Q: What does DFT (r2SCAN) give for SOF2 (P21/c)?
A: The offset of the first spectral maximum above the first inflection is 0.6 eV.

Q: What does DFT (r2SCAN) give for CuRu3O12 (R3c)?
A: The offset of the first spectral maximum above the first inflection is 2.6 eV.

Task: estimate the DFT (r2SCAN) result for AlS₃O₉Cl₃ (P-3, No. 147) (element: S, hole: whole).
Answer: offset of the first spectral maximum above the first inflection 0.5 eV

Task: estimate the DFT (r2SCAN) result for BaPO₃F (Pnma, No. 62) (element: O, hole: whole).
Answer: offset of the first spectral maximum above the first inflection 3.2 eV